Computed values

amorphous SiO2 with 4.1 F atoms/nm², C atom (in C4H8O; bonded to 3 H and C) of reacted butanal (inserted into a surface Si-O bond), coverage = 0.69/nm2 / r²SCAN+rVV10 (remark: one small patch, and a learned potential made the glass; the surface is metastable, as it has a lower form; other products may be lower) / bond length C-H 1.09 Å / bond length C-C 1.52 Å / height above the adsorbate-free surface's top heavy atom 2.7 Å